{"formula": "Ga2Al4N3P3", "sg": "Cm, monoclinic", "case": "substitutional Cd on the Ga site (4-fold site), 1 in 4", "xc": "DFT-LDA", "remark": "doubtful: it includes the strain energy of another functional's geometry", "substitution energy E_sub [eV]": 1.7}
{"formula": "Hf8C4N", "sg": "R-3m, rhombohedral", "case": "substitutional Bi on the Hf site (3-fold site), 1 in 16", "xc": "r2SCAN meta-GGA", "substitution energy E_sub [eV]": 4.3}
{"formula": "HfTaNb", "sg": "P3m1, trigonal", "case": "substitutional Zr on the Nb site, 1 in 9", "xc": "AM05", "remark": "doubtful: it includes the strain energy of another functional's geometry", "substitution energy E_sub [eV]": 0.3}
{"formula": "L12 VIr3", "case": "substitutional Nb on the vanadium site, 1 in 8", "xc": "PET-MAD-S 1.6 (machine-learned potential)", "substitution energy E_sub [eV]": -0.5}
{"formula": "Ga3PAsSb", "sg": "Pm", "case": "Cd substituting for Ga (site 6 of 6), 1 in 12", "xc": "r2SCAN meta-GGA", "substitution energy E_sub [eV]": 0.9}
{"formula": "cadmium indium oxide", "sg": "I4_1/amd, tetragonal", "case": "substitutional Bi on the Cd site, 1 in 4", "xc": "HSE06 hybrid DFT", "remark": "doubtful: it includes the strain energy of another functional's geometry", "substitution energy E_sub [eV]": 1.7}
{"formula": "AuAg3", "sg": "I4/mmm, tetragonal", "case": "substitutional Cu on the Au site, 1 in 8", "xc": "DFT (PBEsol)", "substitution energy E_sub [eV]": 0.5}
{"formula": "Zr2Ni2P3", "sg": "P-1, triclinic", "case": "substitutional Pt on the Ni site (site 1 of 2), 1 in 8", "xc": "rVV10", "remark": "doubtful: it includes the strain energy of another functional's geometry", "substitution energy E_sub [eV]": 0.5}
{"formula": "WMo4S4Se6", "case": "substitutional Br on the Se site (site 1 of 6) in a sheet, 1 in 12", "xc": "MS1", "remark": "doubtful: it includes the strain energy of another functional's geometry", "substitution energy E_sub [eV]": 1.6}
{"formula": "Ir5Al6", "sg": "C2/m, monoclinic", "case": "substitutional Sn on the Al site (12-fold site), 1 in 18", "xc": "r2SCAN+SOC", "remark": "doubtful: it includes the strain energy of another functional's geometry", "substitution energy E_sub [eV]": 1.9}
{"formula": "D022 tantalum trialuminide", "case": "substitutional Nb on the Ta site, 1 in 9", "xc": "HSE06 hybrid DFT", "remark": "doubtful: it includes the strain energy of another functional's geometry", "substitution energy E_sub [eV]": -0.5}
{"formula": "Ta2Nb10Sn3As", "sg": "Pmmm", "case": "Sb substituting for Sn (next to 12 Nb), 1 in 6", "xc": "SevenNet-l3i5 (machine-learned potential)", "substitution energy E_sub [eV]": -0.3}
{"formula": "Na2SnBr4", "sg": "Cmmm", "case": "Tl substituting for Sn, 1 in 4", "xc": "DFT (PBEsol)", "substitution energy E_sub [eV]": 0.8}
{"formula": "Ta3B2", "sg": "P4/mbm, tetragonal", "case": "substitutional S on the B site, 1 in 12", "xc": "r2SCAN+SOC", "remark": "doubtful: it includes the strain energy of another functional's geometry", "substitution energy E_sub [eV]": 0.8}
{"formula": "MgTaN2", "sg": "I41/amd", "case": "O substituting for N, 1 in 16", "xc": "HSE06 hybrid DFT", "substitution energy E_sub [eV]": -2.2}
{"formula": "InAlPSb", "sg": "R3m, rhombohedral", "case": "substitutional Mg on the In site (next to 4 Sb), 1 in 8", "xc": "DFT-LDA", "remark": "doubtful: it includes the strain energy of another functional's geometry", "substitution energy E_sub [eV]": -0.5}